Simulation summary

LAK ΔSCF on r²SCAN geometries gives a Ga atom (with a share of the trapped electrons; neighbours O at 1.81, 1.83 and 1.96 Å; nearest metal Ga at 2.60 Å; 1.56 Å from the defect) at an O vacancy (charge 0; the missing O was bonded to 2 Ga and 1 Zn; nearest metals Ga at 1.6 Å, Ga at 1.6 Å, Zn at 2.0 Å, Zn at 3.8 Å and In at 3.8 Å) in a-InGaZnO₄ (remark: not checked against measurements; a learned potential made the glass) a gallium 2p core-level binding energy minus its mean value in the film without defects of -0.10 eV.